Li3Co2(PO4)(P2O7) (P1), element: Li by r2SCAN+U → energy above hull after full Li removal 99 meV/atom